cubic Y3BiO6 in Ia-3 by r2SCAN → G-modulus 58 GPa, elastic modulus (E) 153 GPa
monoclinic Na3Mo8N12 in C2/m by r2SCAN → density ρ 6.82 g/cm³, signed distance to the hull of all other phases (positive above) -21 meV/atom, cohesive energy per atom 5.18 eV per atom, density of states at the Fermi level 0.16 per eV per atom